Simulation summary

Compound & Symmetry & Theory & Remark & Formation energy [eV/atom] \\
\hline
Mg3PAs & Cmme & r2SCAN & doubtful: it includes the strain energy of another functional's geometry & -0.62 \\
NbTa3O8 & C2/m & PBEsol & - & -2.68 \\